Simulation summary

With r2SCAN, we obtain for cleavage on the (0001) plane of PtCoO2 (R-3m) (delafossite structure, cut between atomic planes 2.00 Å apart, with O outermost on one side and Pt on the other) (remark: r2SCAN probably overstates the clean faces' magnetism) a rigid decohesion energy at an opening of 1.05 Å of 3.552 J m⁻², a rigid decohesion energy at an opening of 1.4 Å of 4.115 J m⁻², a rigid decohesion energy at an opening of 1.9 Å of 4.482 J m⁻², a rigid decohesion energy at an opening of 2.6 Å of 4.747 J m⁻² and a rigid decohesion energy at an opening of 3.6 Å of 4.834 J m⁻².
Calculations on (101̄0) cleavage through a layer of substitutional Al on Ta sites in TaN (P6̄m2, no. 187) (WC-type, 1/4 Al per primitive surface cell (2.95 per nm²), neutral, cleavage plane between layers spaced 1.70 Å, one side N-terminated, the other Ta-terminated) with r2SCAN (remark: r2SCAN probably overstates the clean faces' magnetism) yield a rigid decohesion energy at an opening of 0.25 Å of 0.607 J m⁻², a rigid decohesion energy at an opening of 0.45 Å of 1.518 J m⁻², a rigid decohesion energy at an opening of 0.5 Å of 1.766 J m⁻², a rigid decohesion energy at an opening of 0.65 Å of 2.499 J m⁻², a rigid decohesion energy at an opening of 0.9 Å of 3.537 J m⁻² and a rigid decohesion energy at an opening of 1.4 Å of 4.692 J m⁻².
With r2SCAN, we obtain for cleavage on the (100) plane of Ti2N (P42/mnm) (anti-rutile-type structure, cut between atomic planes 0.46 Å apart, with Ti outermost on both sides) (remark: r2SCAN probably overstates the clean faces' magnetism) a rigid decohesion energy at an opening of 1.4 Å of 3.970 J m⁻², a rigid decohesion energy at an opening of 1.9 Å of 4.703 J m⁻², a rigid decohesion energy at an opening of 2.6 Å of 5.392 J m⁻², a rigid decohesion energy at an opening of 3.6 Å of 6.031 J m⁻² and a rigid separation energy in the large-separation limit of 6.475 J m⁻².
With r2SCAN, we obtain for brittle cleavage parallel to the (011) crystallographic plane of TiSi₂ (Cmcm, no. 63) (C49-type structure, axes a < c < b, cut along a corrugated surface whose sides mesh by 0.40 Å, Si terminating both sides) (remark: this cut was chosen for its relaxed work, and a flat one may break fewer bonds) a rigid decohesion energy at an opening of 1.4 Å of 3.092 J m⁻², a rigid decohesion energy at an opening of 1.9 Å of 3.370 J m⁻², a rigid decohesion energy at an opening of 2.6 Å of 3.534 J m⁻², a rigid decohesion energy at an opening of 3.6 Å of 3.638 J m⁻² and a rigid separation energy in the large-separation limit of 3.699 J m⁻².
Calculations on brittle cleavage parallel to the (101̄4) crystallographic plane of Al₂O₃ (R3̄c, no. 167) (corundum-type structure, a cut that shares one atomic plane's atoms between the two sides, with O outermost on both sides) with r2SCAN (remark: this cut was chosen for its relaxed work, and a flat one may break fewer bonds) yield a rigid decohesion energy at an opening of 1.05 Å of 3.934 J m⁻², a rigid decohesion energy at an opening of 1.4 Å of 4.919 J m⁻², a rigid decohesion energy at an opening of 1.9 Å of 5.827 J m⁻², a rigid decohesion energy at an opening of 2.6 Å of 6.466 J m⁻², a rigid decohesion energy at an opening of 3.6 Å of 6.772 J m⁻² and a rigid separation energy in the large-separation limit of 6.863 J m⁻².
With r2SCAN, we obtain for cleavage on the (110) plane of CuZn (Pm-3m) (cut between atomic planes 2.06 Å apart, with Cu and Zn outermost on both sides) a rigid decohesion energy at an opening of 0.15 Å of 0.094 J m⁻², a rigid decohesion energy at an opening of 0.3 Å of 0.310 J m⁻², a rigid decohesion energy at an opening of 0.45 Å of 0.582 J m⁻², a rigid decohesion energy at an opening of 0.5 Å of 0.679 J m⁻², a rigid decohesion energy at an opening of 0.6 Å of 0.872 J m⁻² and a rigid decohesion energy at an opening of 0.8 Å of 1.238 J m⁻².
Calculations on (111) cleavage through a layer of substitutional Bi on Cu sites in Cu (Fm3̄m, no. 225) (Bi areal density 6.03 nm⁻², i.e. 1 per 3 in-plane primitive cells, uncharged cell, interlayer spacing 2.06 Å at the cut) with r2SCAN (remark: the guests by themselves already part the crystal) yield a rigid decohesion energy at an opening of 0.25 Å of 0.075 J m⁻², a rigid decohesion energy at an opening of 0.45 Å of 0.190 J m⁻², a rigid decohesion energy at an opening of 0.59 Å of 0.279 J m⁻², a rigid decohesion energy at an opening of 0.65 Å of 0.317 J m⁻², a rigid decohesion energy at an opening of 0.9 Å of 0.468 J m⁻² and a rigid decohesion energy at an opening of 1.4 Å of 0.702 J m⁻².
With r2SCAN, we obtain for (100) cleavage through a layer of substitutional Mn on Mo sites in Mo (Im3̄m, no. 229) (Mn areal density 2.52 nm⁻², i.e. 1 per 4 in-plane primitive cells, uncharged cell, interlayer spacing 1.58 Å at the cut) (remark: r2SCAN probably overstates the clean faces' magnetism) a rigid separation energy in the large-separation limit of 6.894 J m⁻².